First-principles data

palladium silicide (Pd5Si3) (C2/c) by r2SCAN -> first-neighbor distance r(Pd–Si) 2.42 Å
rubidium silver plutonium sulfide (Rb3AgPu2S6) (C2/m) by r²SCAN+rVV10 -> first-neighbor distance r(Pu–S) 2.70 Å, first-neighbor distance r(Ag–S) 2.81 Å, first-neighbor distance r(Rb–S) 3.23 Å
CoNiSb4 (P2/m) by r2SCAN -> first-neighbor distance r(Co–Sb) 2.51 Å, first-neighbor distance r(Ni–Sb) 2.56 Å
Pd-Ag-Ga compound Pd2AgGa (P4/mmm) by r2SCAN -> first-neighbor distance r(Pd–Ga) 2.59 Å, first-neighbor distance r(Pd–Ag) 2.87 Å
francium magnesium gallium fluoride (FrMgGaF6) (Imma) by r2SCAN -> first-neighbor distance r(Ga–F) 1.87 Å, first-neighbor distance r(Mg–F) 1.95 Å, first-neighbor distance r(Fr–F) 3.09 Å
Pt12In3Bi (P4/mmm) by r2SCAN -> first-neighbor distance r(Pt–In) 2.81 Å, shortest Pt–Pt bond length 2.82 Å, first-neighbor distance r(Pt–Bi) 2.85 Å
Fe2PuCl8 (C2/m) by r²SCAN+U+rVV10 -> first-neighbor distance r(Fe–Cl) 2.17 Å, first-neighbor distance r(Pu–Cl) 2.64 Å
Lu-Co-In compound Lu8CoIn3 (P6_3mc) by r2SCAN -> first-neighbor distance r(Lu–Co) 2.64 Å, first-neighbor distance r(Lu–In) 3.00 Å
hafnium iron antimonide (Hf2FeSb) (P2_1/m) by r2SCAN -> first-neighbor distance r(Fe–Sb) 2.61 Å, first-neighbor distance r(Hf–Fe) 2.62 Å
PdAlF6 (P-1) by r2SCAN -> first-neighbor distance r(Al–F) 1.76 Å, first-neighbor distance r(Pd–F) 1.96 Å
La-Ni-Pt-Al compound La2NiPt3Al4 (P-4m2) by r2SCAN -> first-neighbor distance r(Ni–Al) 2.48 Å, first-neighbor distance r(Pt–Al) 2.48 Å, first-neighbor distance r(La–Ni) 3.29 Å
I2Sn2Te (R-3m) by r²SCAN+rVV10 -> first-neighbor distance r(Sn–Te) 3.17 Å, first-neighbor distance r(Sn–I) 3.19 Å
Nb-Ni-Rh compound Nb2Ni2Rh (P4/mbm) by r2SCAN -> shortest Ni–Ni bond length 2.38 Å, first-neighbor distance r(Nb–Ni) 2.45 Å, first-neighbor distance r(Ni–Rh) 2.65 Å
TmFe2O4 (C2/m) by r²SCAN+U -> first-neighbor distance r(Fe–O) 1.96 Å, first-neighbor distance r(Tm–O) 2.24 Å
Ni-Rh-Pd compound NiRhPd (Pmm2) by r2SCAN -> first-neighbor distance r(Ni–Rh) 2.47 Å, first-neighbor distance r(Ni–Pd) 2.51 Å, shortest Pd–Pd bond length 2.68 Å
Li2AuSn (F-43m) by r2SCAN -> first-neighbor distance r(Li–Au) 2.81 Å, shortest Li–Li bond length 2.81 Å, first-neighbor distance r(Li–Sn) 2.81 Å
La-Rh-Au compound La4RhAu (P4/mcc) by r2SCAN -> first-neighbor distance r(La–Rh) 3.07 Å, first-neighbor distance r(La–Au) 3.23 Å
Ce2Co3Ge5 (Ibam) by r2SCAN -> first-neighbor distance r(Co–Ge) 2.31 Å, first-neighbor distance r(Ce–Ge) 2.92 Å
CsRbK2OCl2 (I4mm) by r²SCAN+rVV10 -> first-neighbor distance r(K–O) 2.55 Å, first-neighbor distance r(Rb–O) 2.65 Å, first-neighbor distance r(Cs–O) 2.73 Å, first-neighbor distance r(K–Cl) 3.34 Å
barium tin oxide (BaSnO3) (Pnma) by r2SCAN -> first-neighbor distance r(Sn–O) 1.93 Å, first-neighbor distance r(Ba–O) 2.62 Å
copper iron rhodium oxide (CuFeRhO4) (P4_122) by r²SCAN+U -> first-neighbor distance r(Cu–O) 1.97 Å, first-neighbor distance r(Fe–O) 2.02 Å, first-neighbor distance r(Rh–O) 2.04 Å
Y-Pt-Zn compound Y3Pt12Zn (P4/mmm) by r2SCAN -> shortest Pt–Pt bond length 2.73 Å, first-neighbor distance r(Pt–Zn) 2.73 Å, first-neighbor distance r(Y–Pt) 2.87 Å
Ba-Rh-Cu-Au compound Ba6RhCuAu2 (R3) by r2SCAN -> first-neighbor distance r(Ba–Rh) 3.06 Å, first-neighbor distance r(Ba–Au) 3.28 Å, first-neighbor distance r(Ba–Cu) 3.32 Å
magnesium chromium vanadium sulfide (MgCr2V2S8) (Imm2) by r2SCAN -> first-neighbor distance r(V–S) 2.28 Å, first-neighbor distance r(Mg–S) 2.38 Å, first-neighbor distance r(Cr–S) 2.40 Å
molybdenum iridium boride (Mo2IrB2) (P4/mbm) by r2SCAN -> shortest B–B bond length 1.81 Å, first-neighbor distance r(Ir–B) 2.21 Å, first-neighbor distance r(Mo–B) 2.44 Å
Ti4Ni2Pt3 (C2/m) by r2SCAN -> first-neighbor distance r(Ti–Ni) 2.60 Å, first-neighbor distance r(Ti–Pt) 2.61 Å
BaMgBe2F8 (C2/m) by r2SCAN -> first-neighbor distance r(Be–F) 1.50 Å, first-neighbor distance r(Mg–F) 1.92 Å, first-neighbor distance r(Ba–F) 2.67 Å
potassium gold bismuth arsenide (K4Au2BiAs) (Amm2) by r²SCAN+rVV10 -> first-neighbor distance r(Au–As) 2.50 Å, first-neighbor distance r(Au–Bi) 2.74 Å, shortest K–K bond length 3.36 Å, first-neighbor distance r(K–As) 3.41 Å
C10H17NO (P-1) by r²SCAN+rVV10 -> first-neighbor distance r(H–O) 0.99 Å, first-neighbor distance r(C–H) 1.09 Å, first-neighbor distance r(C–N) 1.28 Å, shortest C–C bond length 1.36 Å
CoSbSe (P2/m) by r2SCAN -> first-neighbor distance r(Co–Se) 2.38 Å, first-neighbor distance r(Co–Sb) 2.53 Å
rubidium platinum neptunium oxide (Rb2PtNp3O12) (R-3m) by r2SCAN -> first-neighbor distance r(Pt–O) 1.98 Å, first-neighbor distance r(Np–O) 1.99 Å, first-neighbor distance r(Rb–O) 3.30 Å
lanthanum ruthenium zinc boride (LaRu2Zn2B) (P4/mmm) by r2SCAN -> first-neighbor distance r(Ru–B) 2.10 Å, first-neighbor distance r(Ru–Zn) 2.56 Å, first-neighbor distance r(La–B) 2.78 Å